Simulation summary

RaAl₂H₆ [R3m] was studied in r²SCAN+SOC (remark: doubtful), where its orientationally averaged effective hole mass (harmonic average) equals 1.310 m₀.